Computed values

[r²SCAN+rVV10] β-phase Si₃N₄(0001) with surface group densities of 6.0 nm⁻² (NH₂) and 6.0 nm⁻² (NH), reaction N-Hf(NEtMe)3* + NH3 → N-Hf(NH2)(NEtMe)2* + HNEtMe (co-reactant's ligand exchange; following N-H* + Hf(NEtMe)4 → N-Hf(NEtMe)3* + HNEtMe; the grafted Hf is bonded to one NH and one NH2 of the surface), A = 1.50 nm² per surface cell: Bader charge of the reacting Hf atom at the transition state = 2.49 e, Bader charge of the reacting H atom at the transition state = 0.48 e
[r²SCAN+rVV10] HfF₄(100) slab, ligand transfer F* + SiCl4 → Cl* + SiFCl3, which hands Cl to a top Hf atom (originally bonded to 6 F), surface area of 1.52 nm² per cell: Bader charge of the reacting Hf atom at the transition state = 2.90 e, Bader charge of the reacting F atom at the transition state = -0.81 e, Bader charge of the reacting Si atom at the transition state = 3.01 e, Bader charge of the reacting Cl atom at the transition state = -0.66 e